First-principles data

formula  symmetry  system  functional  remark  formation energy [eV/atom]
monoclinic NbMo2WTe8  Pm, #6  -  LDA  doubtful: it includes the strain energy of another functional's geometry  -0.28
monoclinic Sc2AlN3  C2/m, #12  -  LAK  doubtful: it includes the strain energy of another functional's geometry  -1.74
trigonal MgCdTe2  P3m1, #156  -  PET-OMat-S (machine-learned potential)  -  -0.67
InGaSe2  -  sheet  PET-MAD-S 1.6 (machine-learned potential)  -  -0.66